Relaxed structures from a DFT study of the gas-phase abstraction Nb(CH3)3Cl2 + H → Nb(CH2)(CH3)2Cl2 + H2

They can include metastable forms and fragments. Learned potentials proposed many of the starting structures.

The reactants' complex (3 C, 2 Cl, 10 H and 1 Nb atoms, doublet), relaxed in ωB97X-D3(BJ):
16
pbc="F F F"
Nb 0.217 0.032 -0.026
C 2.329 0.232 -0.188
H 2.587 1.299 -0.082
H 2.638 -0.099 -1.194
H 2.857 -0.356 0.575
C -0.888 1.453 1.109
H -0.319 2.398 1.128
H -1.852 1.64 0.606
H -1.067 1.108 2.137
C -0.789 -1.451 -1.173
H -1.747 -1.042 -1.533
H -0.161 -1.687 -2.05
H -0.971 -2.368 -0.593
Cl 0.032 1.461 -1.853
Cl 0.421 -1.387 1.792
H -3.286 -1.234 1.343
